Simulation summary

When a neutral Hf vacancy (site 4 of 4) in Hf4Zr2C3N3 (Pmm2) (24-atom cell, from the pure elements) is calculated with r2SCAN+SOC (remark: doubtful: it includes the strain energy of another functional's geometry), the ΔE<sub>f</sub> is 4.75 eV.
When rhombohedral Br<sub>2</sub>SeSr<sub>2</sub> (R-3m) is calculated with rVV10, the E<sub>f</sub> is -2.28 eV per atom.
When neutral H at an interstitial site (H<sub>i</sub>) in trigonal Na<sub>2</sub>Nb<sub>2</sub>SSe<sub>3</sub> (P3m1) (32-atom cell, from the pure elements) is calculated with MACE-MPA-0 (machine-learned potential), the ΔE<sub>f</sub> is -0.28 eV.
We ran PBEsol on a neutral Zn vacancy (V<sub>Zn</sub>) in tetragonal Cd<sub>2</sub>MgSe<sub>4</sub>Zn (P-42m) (32-atom cell, from the pure elements) and found that its ΔE<sub>f</sub> is 3.62 eV.